Task: estimate the DFT (r2SCAN) result for ordered Mg0.25Zn0.75Te in Amm2.
Answer: lattice constant a 4.379 Å, lattice constant b 8.772 Å, lattice constant c 12.43 Å, D_calc 5.086 g/cm^3, nearest-neighbor distance averaged over all atoms 2.666 Å and minimum first-shell distance around Zn 2.640 Å

Q: What does DFT-LDA give for CdCu2O4 in I41/amd?
A: The lattice constant a is 5.429 Å, the D_calc is 6.210 g/cm^3, the nearest-neighbor distance averaged over all atoms is 1.869 Å and the closest interatomic contact involving copper is 1.822 Å.

Q: What does DFT (PBE) give for NbSiC2 in P-4m2?
A: The lattice constant a is 3.216 Å, the lattice constant c is 4.824 Å, the D_calc is 4.825 g/cm^3 and the nearest-neighbor distance averaged over all atoms is 1.975 Å.

As measured, AgBr (Fm-3m) has a = 5.77 Å (sodium chloride structure, 298 K) and a density of 6.47 g/cm³ (face centered cubic).
Q: What does DFT (PBE) give for rock-salt silver bromide in Fm-3m?
A: The lattice constant a is 5.838 Å, the D_calc is 6.267 g/cm^3 and the nearest-neighbor distance averaged over all atoms is 2.919 Å.

Task: estimate the DFT (PBEsol) result for Al5WTi2 in Pmm2 (-2% isotropic strain within the (001) plane).
Answer: lattice constant a 3.757 Å, lattice constant b 3.968 Å, lattice constant c 8.085 Å, D_calc 5.710 g/cm^3, nearest-neighbor distance averaged over all atoms 2.694 Å and minimum first-shell distance around Al 2.661 Å

Q: What does DFT (r2SCAN) give for CuAl7 in C2/m (-2.4% biaxial strain in the (001) plane)?
A: The lattice constant a is 9.419 Å, the lattice constant b is 5.453 Å, the lattice constant c is 4.900 Å, the D_calc is 3.525 g/cm^3, the nearest-neighbor distance averaged over all atoms is 2.714 Å and the minimum first-shell distance around Al is 2.706 Å.

Q: What does DFT (PBEsol) give for Li3Al2Bi2 in C2/m (-1% biaxial strain in the (010) plane)?
A: The lattice constant a is 16.50 Å, the lattice constant b is 4.548 Å, the lattice constant c is 4.319 Å, the D_calc is 5.189 g/cm^3, the nearest-neighbor distance averaged over all atoms is 2.796 Å and the minimum first-shell distance around Bi is 2.762 Å.

Task: estimate the DFT (PBEsol) result for ordered Ta0.5Nb0.5As0.5P0.5 in Imm2 (+1.5% [100] uniaxial strain).
Answer: lattice constant a 3.411 Å, lattice constant b 3.368 Å, lattice constant c 11.43 Å, D_calc 9.606 g/cm^3, nearest-neighbor distance averaged over all atoms 2.548 Å and minimum first-shell distance around P 2.522 Å

Q: What does DFT (r2SCAN) give for Ru5Mo3 in Pmm2 (-1.5% isotropic strain within the (001) plane)?
A: The lattice constant a is 2.724 Å, the lattice constant b is 8.623 Å, the lattice constant c is 4.799 Å, the D_calc is 11.69 g/cm^3, the nearest-neighbor distance averaged over all atoms is 2.655 Å and the minimum first-shell distance around Mo is 2.651 Å.

Task: estimate the DFT-LDA result for TaSiC2 in Pm (-1% isotropic strain within the (001) plane).
Answer: lattice constant a 5.598 Å, lattice constant b 3.151 Å, lattice constant c 13.26 Å, D_calc 8.278 g/cm^3, nearest-neighbor distance averaged over all atoms 1.916 Å and minimum first-shell distance around Si 1.844 Å

Q: What does DFT (r2SCAN) give for ordered Mg0.5Cd0.5SnO3 in R3 (+3% [0001] uniaxial strain)?
A: The lattice constant a is 5.363 Å, the lattice constant c is 14.86 Å, the D_calc is 6.327 g/cm^3, the nearest-neighbor distance averaged over all atoms is 2.074 Å, the minimum first-shell distance around O is 2.044 Å and the longest O–X distance (X = first-shell neighbor) is 2.235 Å.

Q: What does DFT (PBEsol) give for ordered Zr0.25Ti0.75Si0.75Ge0.25 in Pm (-4.5% isotropic strain within the (001) plane)?
A: The lattice constant a is 4.863 Å, the lattice constant b is 3.476 Å, the lattice constant c is 7.398 Å, the D_calc is 5.485 g/cm^3, the nearest-neighbor distance averaged over all atoms is 2.445 Å and the minimum first-shell distance around Zr is 2.550 Å.